compound & space group & system & theory & D(E) averaged from about 0.2 eV below to about 0.2 eV above E_F [states/eV per atom] \\
\hline
orthorhombic Zn₆Cu₅Pd(010) surface & Cmmm & 17.2 Å slab & DFT-LDA & 0.319 \\